First-principles data

formula	case	functional	remark	transition level ε(1+/1-) measured down from the CBM [eV]
low-density amorphous InGaZnO4 (5.24 g/cm³) with one O atom replaced by F	3-fold O site, pre-defect distances 1.82/1.89 Å to Ga and 2.03 Å to Zn	HISS	a learned potential made the glass; not checked against measurements; one site in one model; includes a lasting rearrangement of the glass	-0.31